Calculated properties

Q: What does r2SCAN meta-GGA give for AuRhS2 (R-3m)?
A: The lowest zone-centre optic mode frequency (negative when imaginary) is 84.46 cm-1.

Task: estimate the HSE06+D3 result for Mg2Al2S2Se3 (P-3m1).
Answer: calculated energy band gap 2.44 eV

Q: What does DFT (PBEsol) give for Sr3CaN2F2 (R-3m, rhombohedral)?
A: The V/N is 17.7 Å³/atom.

Q: What does PBEsol+D3(BJ) give for GaAlP2 (P-4m2, tetragonal)?
A: The V/N is 20.1 Å³/atom.

Q: What does r2SCAN meta-GGA give for Zr8AlGa (P4/m, tetragonal)?
A: The V/N is 21.5 Å³/atom.

Q: What does r2SCAN meta-GGA give for CsLiSnF6 (P312, trigonal) (in the unit cell of CsLiTiF6)?
A: The lowest zone-centre optic mode frequency (negative when imaginary) is 53.84 cm-1, the average ε_∞ is 1.995, the directionally averaged long-wavelength refractive index is 1.413 and the refractive index difference n_e − n_o is 0.005.

Task: estimate the PET-OMat-S (machine-learned potential) result for Ga3BN3P (P3m1).
Answer: lowest zone-centre optic mode frequency (negative when imaginary) 96.04 cm-1

Task: estimate the DFT (PBEsol) result for Cs2PbCl4Br2 (I4/mmm, tetragonal).
Answer: elastic stiffness constant C33 15.55 GPa, elastic stiffness constant C44 7.54 GPa, ν_VRH 0.274, speed of sound (longitudinal, polycrystalline) 2.082 km s⁻¹, transverse elastic wave velocity in the polycrystal 1.162 km s⁻¹ and Debye temperature (elastic) 120.2 K

Task: estimate the HSE06+D3(BJ) result for TiPtSe3Te (P3m1, trigonal) (remark: without LO-TO splitting).
Answer: highest-frequency Γ mode without LO–TO splitting 312 cm-1

Task: estimate the r2SCAN meta-GGA result for HfOs4Pt (F-43m).
Answer: V/N 16.0 Å³/atom

Task: estimate the DFT (PBEsol) result for InGaB2N4 (I-42m, tetragonal) (at 3 GPa) (remark: without LO-TO splitting).
Answer: highest-frequency Γ mode without LO–TO splitting 907 cm-1

Task: estimate the r2SCAN meta-GGA result for K2PbTiTe4 (P2/m, monoclinic).
Answer: V/N 34.2 Å³/atom

Q: What does HSE06+BSE give for BaTiP2O8 (P-3m1, trigonal)?
A: The ground-state direct-exciton binding energy is 1.273 eV and the n at 589 nm including e–h interaction is 1.933.

Q: What does rSCAN give for GaAg3 (Pm-3m, cubic)?
A: The formation energy per atom is 0.02 eV/atom.

Q: What does r2SCAN meta-GGA give for magnesium sulfide (P42/mnm, tetragonal)?
A: The lowest zone-centre optic mode frequency (negative when imaginary) is 59.14 cm-1, the average lattice thermal conductivity at 300 K is 20.82 W/m·K, the lattice thermal conductivity κ_⊥ (normal to c) at 300 K is 18.40 W/m·K, the lattice contribution to the c-axis thermal conductivity at 300 K is 25.66 W/m·K and the isotopically pure lattice thermal conductivity κ_pure at 300 K, averaged over x, y and z is 21.57 W/m·K.

Q: What does r2SCAN meta-GGA give for Mg3Te2S (Cc, monoclinic) (at 0.5 GPa)?
A: The lattice parameter a is 7.547 Å, the lattice parameter b is 13.11 Å, the cell parameter along the c axis is 7.513 Å, the calculated density is 3.407 g/cm3, the average nearest-neighbor distance is 2.568 Å and the minimum first-shell distance around Te is 2.767 Å.